Calculations on LaInS2 (space group P63/mmc) with DFT (r2SCAN) yield a lowest optical phonon at the zone centre (negative if imaginary) of 31.01 cm⁻¹.
With SevenNet-0+D3(BJ) (machine-learned potential), we obtain for spinel ZnGa2O4 (space group Fd-3m) (+3% uniaxial strain along [110], other dimensions held) a lowest optical phonon at the zone centre (negative if imaginary) of 108.9 cm⁻¹.